| Compound | Symmetry | System | Theory | Remark | Theoretical electronic band gap [eV] | experiment |
|---|---|---|---|---|---|---|
| In3Ga5Se4S4 | Pm | sheet, 2 layers | r2SCAN+D3(BJ) | - | 1.81 | - |
| nickel aluminum germanide (Ni2AlGe3) | C222_1, No. 20 | - | r2SCAN meta-GGA | - | 0.00 | - |
| nickel boride (NiB) | I4_1/amd, No. 141 | (110) facet, slab thickness = 6.2 Å | DFT (PBEsol) | - | 0.00 | bulk NiB (Cmcm): band gap 0 eV (metallic, no gap) |
| intermetallic La2PtPd2 | Immm, No. 71 | (100) facet, slab thickness = 12.4 Å | HSE06 hybrid DFT | - | 0.00 | - |
| intermetallic SrMgAgZn | R3m, No. 160 | (11-20) facet, slab thickness = 9.3 Å | r2SCAN meta-GGA | - | 0.00 | - |
| uranium vanadium carbide (UVC2) | Pnma, No. 62 | - | HSE06 hybrid DFT | - | 0.00 | - |
| yttrium copper arsenide (YCu4As2) | P4_2/mnm, No. 136 | - | DFT (PBEsol) | - | 0.00 | - |
| intermetallic Ti2MoCo | P4/mmm, No. 123 | - | r2SCAN+SOC | - | 0.00 | - |
| cesium rubidium magnesium iodide (CsRbMgI4) | I4mm, No. 107 | - | evGW@r2SCAN | - | 5.49 | - |
| orthorhombic LiInS2 | - | - | GW (G0W0 from r2SCAN) | - | 3.77 | band gap 3.57 eV (orthorhombic) |
| potassium lead bromide (KPbBr3) | Cmcm, No. 63 | - | HSE06 hybrid DFT | - | 3.68 | - |
| magnesium cadmium sulfide (MgCd2S3) | Cmc2_1, No. 36 | (010) facet, slab thickness = 7.1 Å | HSE12s | - | 3.19 | - |
| intermetallic La3Ni7Cu2 | C2/m, No. 12 | (100) facet, slab thickness = 8.2 Å | r2SCAN+rVV10 | - | 0.00 | - |
| Au5In | P2/m | - | r2SCAN+D3(BJ)+SOC | - | 0.00 | - |
| titanium zinc carbide (Ti3ZnC) | R-3m, No. 166 | - | SG4 | - | 0.00 | - |
| FeAsO4 | Pmn2_1, No. 31 | - | PBEsol+DMFT | not the ground state | 4.19 | - |